Q: What does HSE06 hybrid DFT give for InScYN3 (space group #10)?
A: The theoretical widest gap near the Fermi level is 2.160 eV and the theoretical gap between filled and empty levels is 2.160 eV.

Task: estimate the B3LYP result for Al2In3Sc3N8 (space group #156).
Answer: theoretical widest gap near the Fermi level 3.238 eV and theoretical gap between filled and empty levels 3.238 eV

Task: estimate the DSH result for Nb replacing Cr in ScAgH4Cr2O10 (space group #2) (substituted fraction x = 1/6) (remark: doubtful).
Answer: theoretical widest gap near the Fermi level 2.951 eV

Task: estimate the HISS result for Co replacing Rh in RhKTe2 (space group #164) (substituted fraction x = 1/9).
Answer: theoretical widest gap near the Fermi level 1.148 eV and theoretical gap between filled and empty levels 1.148 eV

Task: estimate the HSE06 hybrid DFT result for Pt substituting for Li in Cs2LiPO4 (space group Cmc21) (1 in 4).
Answer: theoretical widest gap near the Fermi level 2.588 eV, theoretical gap between filled and empty levels 2.260 eV, net spin moment of the cell 1 μB and largest spin moment on one atom 0.608 μB

Task: estimate the HISS result for Nb2AsP (space group Pc) (remark: doubtful: the k-points may have missed a band edge, or a crossing of bands).
Answer: theoretical widest gap near the Fermi level 0.448 eV and theoretical gap between filled and empty levels 0.448 eV

Q: What does DFT-LDA give for a neutral Cd vacancy (site 1 of 4) in Cd7S5Se2 (space group I-4m2) (28-atom cell) (remark: doubtful: the moment doesn't fit the electron count, so bands are partly filled on this k-mesh)?
A: The theoretical widest gap near the Fermi level is 0.649 eV and the theoretical gap between filled and empty levels is 0.000 eV.

Q: What does HSE06+D3(BJ) give for neutral antisite Te on the Ga sublattice (site 6 of 8) in Ga8TeSe5S2 (space group #1) (periodic cell with 32 atoms)?
A: The theoretical widest gap near the Fermi level is 0.823 eV, the theoretical gap between filled and empty levels is 0.823 eV, the net spin moment of the cell is 1 μB and the largest spin moment on one atom is 0.333 μB.

Q: What does HSE06+D3(BJ) give for neutral antisite Mg on the Zn sublattice (site 1 of 2) in Zn2Sn3MgO6 (space group #8) (periodic cell with 24 atoms)?
A: The theoretical widest gap near the Fermi level is 3.056 eV and the theoretical gap between filled and empty levels is 3.056 eV.

Task: estimate the HSE06 hybrid DFT result for Ta2VO6 (space group P42/mnm) (remark: not the ground state).
Answer: theoretical widest gap near the Fermi level 1.486 eV, theoretical gap between filled and empty levels 1.486 eV and largest spin moment on one atom 2.343 μB

Q: What does DD-r2SCANH give for CdAlSbSe (space group R3m) (remark: doubtful: differences from other cells or methods may come from unequal k-meshes, smearings or other settings)?
A: The theoretical widest gap near the Fermi level is 1.460 eV and the theoretical gap between filled and empty levels is 1.460 eV.

Task: estimate the DFT (PBEsol) result for K2B2Se7 (space group #2).
Answer: theoretical widest gap near the Fermi level 1.656 eV and theoretical gap between filled and empty levels 1.656 eV

Task: estimate the HSE06 hybrid DFT result for CdZnS2 (space group I-4m2).
Answer: theoretical widest gap near the Fermi level 2.515 eV and theoretical gap between filled and empty levels 2.515 eV

Task: estimate the RS-DDH result for Ir replacing As in Ni2BaAs2O8 (space group #148) (substituted fraction x = 1/8).
Answer: theoretical widest gap near the Fermi level 3.151 eV, theoretical gap between filled and empty levels 3.151 eV, net spin moment of the cell 16 μB and largest spin moment on one atom 1.754 μB

Task: estimate the r2SCAN0 result for Pt substituting for Pd in Cs2PdH2 (space group Pnnm) (1 in 6).
Answer: theoretical widest gap near the Fermi level 3.365 eV and theoretical gap between filled and empty levels 3.365 eV

Task: estimate the HSE06 hybrid DFT result for a neutral vacant P site (site 2 of 2) in ordered AlP0.6As0.4 (space group #5) (periodic cell with 30 atoms).
Answer: theoretical widest gap near the Fermi level 0.932 eV, theoretical gap between filled and empty levels 0.632 eV, net spin moment of the cell 1 μB and largest spin moment on one atom 0.066 μB